crystal  space group  method  computed energy band gap [eV]
NbPd2Al  P63/mmc, no. 194  DFT-HSE06  0.00
SrLa2HfO6  R-3, no. 148  GW (G₀W₀@r2SCAN)  5.59
Rb2TlAuH6  Fm-3m, no. 225  TASK  0.00
Ti2FeCo2  Immm, no. 71  PBEsol+DMFT  0.00